single Cr atom on freestanding 1H-WSe2 monolayer with two adjacent Se vacancies in the top Se layer by HSE06+rVV10 on r2SCAN+rVV10 geometries (remark: the same calculation in r2SCAN+rVV10 missed its lab check) => adsorption energy at the most stable site, relative to the isolated atom (positive = bound) 2.79 eV, ΔETS for atom permeation, referenced to the gas-phase atom 0.74 eV, most favorable site energy, adatom on the perfect sheet as reference -2.04 eV, transition-state energy for passing through the sheet, relative to an adatom on the pristine sheet 1.49 eV
clean Pt(111) surface, one impact of a neutral 6.8 eV Xe atom, 45° off-normal incidence, aimed along a line 1.61 Å from one top-layer Pt atom and 0.84 Å from another, substrate temperature 0 K, depths relative to the highest substrate atom, negative above it by r2SCAN molecular dynamics (remark: one trajectory, not a mean) => projectile depth d(t = 135.5 fs) -2.08 angstrom, projectile depth d(t = 186.9 fs) -2.48 angstrom, projectile depth d(t = 236.4 fs) -3.04 angstrom, projectile depth d(t = 310.3 fs) -3.93 angstrom, projectile depth d(t = 359.8 fs) -4.52 angstrom
O-deficient site (V_O) with 2 H added, close to the a-HfO2/a-InGa3Zn2O8 interface, 0.1 Å into the a-HfO2 from interface 2 by HISS (remark: one site in one model; the glass itself may hold the carrier; the passivant doesn't stay bonded at the defect; includes a wider rearrangement of the stack; the same calculation in HSE06 missed its lab check) => (+4/+2) charge transition level above the a-InGa3Zn2O8 VBM 3.36 eV
amorphous GaZnO_x (Ga/Zn = 1/1), O atom (of a hydroxyl; neighbours Ga at 1.90 Å (which has 4 O), Zn at 2.14 Å (4 O), Zn at 2.33 Å (4 O); H at 0.989 Å; 0.99 Å from the defect) at interstitial H (charge +1; as a hydroxyl; nearest metals Ga at 2.4 Å, Ga at 2.6 Å, Zn at 2.6 Å, Zn at 2.6 Å and Zn at 2.6 Å) by HSE06 ΔSCF on r2SCAN geometries (remark: a learned potential made the glass; includes a lasting rearrangement of the glass; without the cell's charged background, about 0.2 eV higher per unit of positive charge) => XPS chemical shift ΔEb of the O 1s level relative to its mean in the defect-free film 1.18 eV
surface reaction cyclo[CH2CH2CH2CH2CH2](ads) → cyclo[CH2CH2CH2CH2CH](ads) + H(ads) on Ir(211) by RPBE//rev-vdW-DF2 (remark: not checked against measurements) => energy change of the surface reaction, each species adsorbed on its own -0.36 eV
cubic intermetallic Al3Sc in Pm-3m, B_i center by RPBE (remark: not checked against measurements) => E_f − E_f,min for B sites, Al-rich limit bounded by zero native defect formation energy 0.00 eV, E_f − E_f,min for B sites, Sc-rich limit bounded by zero native defect formation energy 0.00 eV, defect formation energy relative to the lowest-energy B site, with chemical potentials halfway between their extremes 0.00 eV
substitutional Al at the Si site 5.0 Å below the Ni/Si-terminated NiSi(010) surface, c > a > b cell setting by rev-vdW-DF2 (remark: this method missed its lab check on pure metals) => ΔE_sub (Al from Al(s), Si to Si(s)) -0.04 eV
an extra Ga atom in amorphous AlN, charge +3, Fermi level at mid-gap, mean over cells' lowest sites by PBEsol on r2SCAN geometries (remark: not checked against measurements; a learned potential made the glass) => insertion energy relative to bulk Ga 1.73 eV, E_sol (ref. free Ga atom) -1.34 eV